First-principles data

cubic Al2 Pt1 in Fm3̄m, fluorite, sheared on the (110) plane in the [11̄0] direction, all other stresses relaxed to zero | r2SCAN meta-GGA | energy increase ΔE relative to the unsheared crystal at 1.4% shear strain 0.4 meV atom⁻¹ | energy increase ΔE relative to the unsheared crystal at 3.5% shear strain 2.3 meV atom⁻¹ | energy increase ΔE relative to the unsheared crystal at 7% shear strain 9.3 meV atom⁻¹ | energy increase ΔE relative to the unsheared crystal at 10.5% shear strain 21.1 meV atom⁻¹
W in Im3̄m, ordered substitutional alloy with Te occupying 1/16 of the W sites, W₁₅Te cell in Pm-3m, no net charge, uniaxial-stress tension in [100], other stress components zero | r2SCAN meta-GGA | energy relative to the unstrained structure at 15% tensile strain 233.6 meV atom⁻¹ | energy relative to the unstrained structure at 16.2% tensile strain 261.5 meV atom⁻¹ | energy relative to the unstrained structure at 17.5% tensile strain 288.4 meV atom⁻¹
orthorhombic N2 O1 Si2 in Cmc2₁, sinoite structure, axes c < b < a, shear on (100) along [001], other stresses relaxed | r2SCAN meta-GGA | energy increase ΔE relative to the unsheared crystal at 21% shear strain 106.4 meV atom⁻¹ | energy increase ΔE relative to the unsheared crystal at 24.5% shear strain 145.2 meV atom⁻¹ | energy increase ΔE relative to the unsheared crystal at 28% shear strain 189.7 meV atom⁻¹ | energy increase ΔE relative to the unsheared crystal at 31.5% shear strain 238.6 meV atom⁻¹ | energy increase ΔE relative to the unsheared crystal at 32.4% shear strain 252.1 meV atom⁻¹ | energy increase ΔE relative to the unsheared crystal at 33.2% shear strain 263.8 meV atom⁻¹
hexagonal Se2 W1 in P6₃/mmc, 2H, relaxed (pure) shear in the (0001)[21̄1̄0] system | r2SCAN+rVV10 | energy increase ΔE relative to the unsheared crystal at 1.4% shear strain 0.2 meV atom⁻¹ | energy increase ΔE relative to the unsheared crystal at 3.5% shear strain 1.2 meV atom⁻¹ | energy increase ΔE relative to the unsheared crystal at 5.2% shear strain 2.5 meV atom⁻¹ | energy increase ΔE relative to the unsheared crystal at 6.1% shear strain 3.2 meV atom⁻¹ | energy increase ΔE relative to the unsheared crystal at 7% shear strain 3.9 meV atom⁻¹ | energy increase ΔE relative to the unsheared crystal at 7.9% shear strain 4.7 meV atom⁻¹
Ru in P6₃/mmc, ordered substitutional alloy with Sn occupying 1/16 of the Ru sites, neutral Ru₁₅Sn supercell, space group P6̄m2, uniaxial tension along [0001], all other stress components relaxed | r2SCAN meta-GGA (remark: run without spin, though a magnetic state lies lower at the highest stress) | energy relative to the unstrained structure at 1% tensile strain 2.0 meV atom⁻¹ | energy relative to the unstrained structure at 2.5% tensile strain 12.2 meV atom⁻¹ | energy relative to the unstrained structure at 5% tensile strain 46.3 meV atom⁻¹ | energy relative to the unstrained structure at 7.5% tensile strain 97.6 meV atom⁻¹ | energy relative to the unstrained structure at 8.8% tensile strain 128.0 meV atom⁻¹ | energy relative to the unstrained structure at 10% tensile strain 160.2 meV atom⁻¹
In1 P1 in F4̄3m, ordered substitutional alloy with Sb occupying 1/8 of the P sites, neutral In₈P₇Sb supercell, space group F4̄3m, (111)[112̄] shear, all other stress components relaxed | r2SCAN meta-GGA | energy increase ΔE relative to the unsheared crystal at 21% shear strain 73.5 meV atom⁻¹ | energy increase ΔE relative to the unsheared crystal at 24.5% shear strain 95.6 meV atom⁻¹ | energy increase ΔE relative to the unsheared crystal at 28% shear strain 119.2 meV atom⁻¹ | energy increase ΔE relative to the unsheared crystal at 29.8% shear strain 131.3 meV atom⁻¹ | energy increase ΔE relative to the unsheared crystal at 31.5% shear strain 143.4 meV atom⁻¹ | energy increase ΔE relative to the unsheared crystal at 33.2% shear strain 155.3 meV atom⁻¹
cubic Al1 Co1 in Pm3̄m, under isotropic tensile stress | r2SCAN meta-GGA (remark: run without spin, though a magnetic state lies lower at the highest stress) | E_strain at 0.8% mean linear strain 3.6 meV atom⁻¹ | E_strain at 2% mean linear strain 23.1 meV atom⁻¹ | E_strain at 4% mean linear strain 87.8 meV atom⁻¹ | E_strain at 6% mean linear strain 186.4 meV atom⁻¹ | E_strain at 8% mean linear strain 312.5 meV atom⁻¹ | E_strain at 10% mean linear strain 459.9 meV atom⁻¹
hexagonal In1 N1 in P6₃mc, wurtzite phase, under pure shear stress on the (0001) plane in the [11̄00] direction | r2SCAN meta-GGA | energy increase ΔE relative to the unsheared crystal at 1.4% shear strain 0.5 meV atom⁻¹ | energy increase ΔE relative to the unsheared crystal at 3.5% shear strain 3.0 meV atom⁻¹ | energy increase ΔE relative to the unsheared crystal at 7% shear strain 12.0 meV atom⁻¹ | energy increase ΔE relative to the unsheared crystal at 10.5% shear strain 26.6 meV atom⁻¹ | energy increase ΔE relative to the unsheared crystal at 14% shear strain 46.6 meV atom⁻¹ | energy increase ΔE relative to the unsheared crystal at 17.5% shear strain 71.2 meV atom⁻¹
cubic N1 Nb1 in Fm3̄m, (100) equi-biaxial tensile straining with free Poisson relaxation perpendicular to the plane | r2SCAN meta-GGA (remark: in r2SCAN the structure is unstable, or nearly so, even before it's strained) | stored elastic energy when biaxially strained by 0.8% 3.2 meV atom⁻¹ | stored elastic energy when biaxially strained by 2% 19.0 meV atom⁻¹ | stored elastic energy when biaxially strained by 4% 69.2 meV atom⁻¹ | stored elastic energy when biaxially strained by 6% 143.9 meV atom⁻¹ | stored elastic energy when biaxially strained by 8% 235.3 meV atom⁻¹ | stored elastic energy when biaxially strained by 10% 339.0 meV atom⁻¹
orthorhombic Ni1 Si1 in Pnma, MnP-type, b < a < c, uniaxial strain perpendicular to (001), transverse lattice vectors fixed | r2SCAN meta-GGA | energy relative to the unstrained structure at 1.2% tensile strain 1.3 meV atom⁻¹ | energy relative to the unstrained structure at 3% tensile strain 8.0 meV atom⁻¹ | energy relative to the unstrained structure at 6% tensile strain 30.1 meV atom⁻¹ | energy relative to the unstrained structure at 9% tensile strain 63.1 meV atom⁻¹
cubic N1 V1 in Fm3̄m, tensile axis ∥ [110], all other σ_ij = 0 | r2SCAN meta-GGA (remark: in r2SCAN the structure is unstable, or nearly so, even before it's strained) | energy relative to the unstrained structure at 1% tensile strain 1.1 meV atom⁻¹ | energy relative to the unstrained structure at 2.5% tensile strain 6.5 meV atom⁻¹ | energy relative to the unstrained structure at 5% tensile strain 23.8 meV atom⁻¹ | energy relative to the unstrained structure at 7.5% tensile strain 46.8 meV atom⁻¹ | energy relative to the unstrained structure at 10% tensile strain 72.3 meV atom⁻¹ | energy relative to the unstrained structure at 12.5% tensile strain 102.2 meV atom⁻¹
cubic Te1 Zn1 in F4̄3m, tensile axis ∥ [100], all other σ_ij = 0 | r2SCAN meta-GGA | energy relative to the unstrained structure at 15% tensile strain 96.3 meV atom⁻¹ | energy relative to the unstrained structure at 17.5% tensile strain 131.2 meV atom⁻¹ | energy relative to the unstrained structure at 20% tensile strain 171.1 meV atom⁻¹ | energy relative to the unstrained structure at 22.5% tensile strain 215.8 meV atom⁻¹ | energy relative to the unstrained structure at 25% tensile strain 264.8 meV atom⁻¹ | energy relative to the unstrained structure at 27.5% tensile strain 317.8 meV atom⁻¹